{"compound": "Ti-Nb-Mo compound TiNbMo5", "space_group": "#42", "method": "PBEsol", "elastic Debye temperature θD [K]": 420.0}